DFT (r2SCAN) run on Ca2YHfP4 (P2/m) finished: interband contribution to ε_2 at 0.5 eV = 18, interband contribution to ε_2 at 0.75 eV = 16, interband contribution to ε_2 at 1 eV = 7.0, interband contribution to ε_2 at 1.25 eV = 9.9, interband contribution to ε_2 at 1.5 eV = 11, interband contribution to ε_2 at 2 eV = 9.2
DFT (r2SCAN) run on La2Cu7In3 (P2/m) finished: interband contribution to ε_2 at 0.5 eV = 84, interband contribution to ε_2 at 0.75 eV = 52, interband contribution to ε_2 at 1 eV = 36, interband contribution to ε_2 at 1.25 eV = 26, interband contribution to ε_2 at 1.5 eV = 18, interband contribution to ε_2 at 2 eV = 14
DFT (r2SCAN) run on CaAgSi (P-6m2) finished: interband contribution to ε_2 at 3 eV = 11, interband contribution to ε_2 at 5 eV = 7.1
r²SCAN+rVV10 run on Ni3Te2 (C2/m) finished: interband contribution to ε_2 at 3 eV = 6.7, interband contribution to ε_2 at 5 eV = 7.3
DFT (r2SCAN) run on Y2PdGa (Amm2) finished: interband contribution to ε_2 at 3 eV = 6.6, interband contribution to ε_2 at 5 eV = 7.6
DFT (r2SCAN) run on TiPd6Zn5 (P2/m) finished: interband contribution to ε_2 at 3 eV = 13, interband contribution to ε_2 at 5 eV = 6.7
DFT (r2SCAN) run on ScRuIn2 (Cmcm) finished: interband contribution to ε_2 at 3 eV = 18, interband contribution to ε_2 at 5 eV = 9.2
DFT (r2SCAN) run on Ba2Pd6AuGe (C2/m) finished: interband contribution to ε_2 at 3 eV = 11, interband contribution to ε_2 at 5 eV = 4.3
DFT (r2SCAN) run on Sc2MgPd4Al (R-3m) finished: interband contribution to ε_2 at 0.5 eV = 57, interband contribution to ε_2 at 0.75 eV = 48, interband contribution to ε_2 at 1 eV = 26, interband contribution to ε_2 at 1.25 eV = 9.7, interband contribution to ε_2 at 1.5 eV = 4.8, interband contribution to ε_2 at 2 eV = 6.1
DFT (r2SCAN) run on Ti10PtSb5 (I422) finished: interband contribution to ε_2 at 0.5 eV = 80, interband contribution to ε_2 at 0.75 eV = 54, interband contribution to ε_2 at 1 eV = 40, interband contribution to ε_2 at 1.25 eV = 33, interband contribution to ε_2 at 1.5 eV = 23, interband contribution to ε_2 at 2 eV = 13
DFT (r2SCAN) run on Sc3Ni2Al (Fd-3m) finished: interband contribution to ε_2 at 3 eV = 14, interband contribution to ε_2 at 5 eV = 6.4
DFT (r2SCAN) run on YPt5 (Cmmm) finished: interband contribution to ε_2 at 3 eV = 15, interband contribution to ε_2 at 5 eV = 8.7
DFT (r2SCAN) run on Sc5TaRu6 (Cmmm) finished: interband contribution to ε_2 at 0.5 eV = 32, interband contribution to ε_2 at 0.75 eV = 14, interband contribution to ε_2 at 1 eV = 5.6, interband contribution to ε_2 at 1.25 eV = 4.1, interband contribution to ε_2 at 1.5 eV = 9.5, interband contribution to ε_2 at 2 eV = 15
DFT (r2SCAN) run on Pt3Zn3Ga (R-3m) finished: interband contribution to ε_2 at 0.5 eV = 118, interband contribution to ε_2 at 0.75 eV = 98, interband contribution to ε_2 at 1 eV = 41, interband contribution to ε_2 at 1.25 eV = 21, interband contribution to ε_2 at 1.5 eV = 17, interband contribution to ε_2 at 2 eV = 11
DFT (r2SCAN) run on Sc3Pd2Cu (P-3m1) finished: interband contribution to ε_2 at 3 eV = 5.6, interband contribution to ε_2 at 5 eV = 11
DFT (r2SCAN) run on CaYAuZn (P4mm) finished: interband contribution to ε_2 at 0.5 eV = 100, interband contribution to ε_2 at 0.75 eV = 51, interband contribution to ε_2 at 1 eV = 28, interband contribution to ε_2 at 1.25 eV = 22, interband contribution to ε_2 at 1.5 eV = 14, interband contribution to ε_2 at 2 eV = 7.5
DFT (r2SCAN) run on La2MgNi2 (P4/mbm) finished: interband contribution to ε_2 at 3 eV = 9.5, interband contribution to ε_2 at 5 eV = 4.8
DFT (r2SCAN) run on V2CuGa (Pmmm) finished: interband contribution to ε_2 at 0.5 eV = 37, interband contribution to ε_2 at 0.75 eV = 23, interband contribution to ε_2 at 1 eV = 18, interband contribution to ε_2 at 1.25 eV = 18, interband contribution to ε_2 at 1.5 eV = 20, interband contribution to ε_2 at 2 eV = 26
DFT (r2SCAN) run on CaY2Ga9 (P4/mmm) finished: interband contribution to ε_2 at 0.5 eV = 35, interband contribution to ε_2 at 0.75 eV = 30, interband contribution to ε_2 at 1 eV = 43, interband contribution to ε_2 at 1.25 eV = 52, interband contribution to ε_2 at 1.5 eV = 44, interband contribution to ε_2 at 2 eV = 30
DFT (r2SCAN) run on Ba2Pt4AgIn3 (P-4m2) finished: interband contribution to ε_2 at 3 eV = 9.5, interband contribution to ε_2 at 5 eV = 4.6
DFT (r2SCAN) run on ZrRhAl (P-62m) finished: interband contribution to ε_2 at 0.5 eV = 76, interband contribution to ε_2 at 0.75 eV = 30, interband contribution to ε_2 at 1 eV = 26, interband contribution to ε_2 at 1.25 eV = 17, interband contribution to ε_2 at 1.5 eV = 21, interband contribution to ε_2 at 2 eV = 27
DFT (r2SCAN) run on Rh4PdBe5 (P4/mmm) finished: interband contribution to ε_2 at 0.5 eV = 57, interband contribution to ε_2 at 0.75 eV = 34, interband contribution to ε_2 at 1 eV = 18, interband contribution to ε_2 at 1.25 eV = 13, interband contribution to ε_2 at 1.5 eV = 9.9, interband contribution to ε_2 at 2 eV = 8.9
DFT (r2SCAN) run on Pd3S2 (C2/c) finished: interband contribution to ε_2 at 0.5 eV = 73, interband contribution to ε_2 at 0.75 eV = 35, interband contribution to ε_2 at 1 eV = 28, interband contribution to ε_2 at 1.25 eV = 28, interband contribution to ε_2 at 1.5 eV = 26, interband contribution to ε_2 at 2 eV = 15
DFT (r2SCAN) run on ZrTiCSe (P63mc) finished: interband contribution to ε_2 at 3 eV = 8.9, interband contribution to ε_2 at 5 eV = 13